At the r²SCAN+rVV10 level, C6H6BNO4 (space group P21/c) shows a mean Bader basin volume V_Bader of C of 10.9 Å3, a mean Bader basin volume V_Bader of H of 4.6 Å3, a mean Bader basin volume V_Bader of B of 1.9 Å3, a mean Bader basin volume V_Bader of O of 17.1 Å3 and a mean Bader basin volume V_Bader of N of 7.3 Å3. At the r2SCAN level, Mg3VIr4 (space group P4/mmm) shows a worst-axis resistivity scaling figure of merit ρ_0 × λ of 19.0 ×10⁻¹⁶ Ω m². According to r2SCAN, Mg3Ga3Sn (space group Cmmm) has a total DOS at the Fermi energy calculated with SOC of 0.30 per eV per atom. At the HSE06 level, SrBi4S7 (space group Cm) shows a theoretical band gap of 1.6 eV. According to r2SCAN, CaLaCo4Si2 (space group P-6m2) has a maximum spin moment within an atomic sphere of 1.66 μ_B and an energy of the lowest competing magnetic order relative to the lowest altermagnetic order of -5.8 meV per magnetic atom. At the r2SCAN level, LaMgPdGa2 (space group Imm2) shows an Im ε_inter at ħω = 0.5 eV of 49, an Im ε_inter at ħω = 0.75 eV of 51, an Im ε_inter at ħω = 1 eV of 38, an Im ε_inter at ħω = 1.25 eV of 23, an Im ε_inter at ħω = 1.5 eV of 18 and an Im ε_inter at ħω = 2 eV of 19. According to r2SCAN, MnPd8Sb2 (space group Imm2) has a size of the spin moment per manganese atom with spin-orbit interaction included of 4.29 μ_B. At the r2SCAN level, AgPtBr2F4 (space group C2/m) shows a worst-axis resistivity scaling figure of merit ρ_0 × λ of 287 ×10⁻¹⁶ Ω m².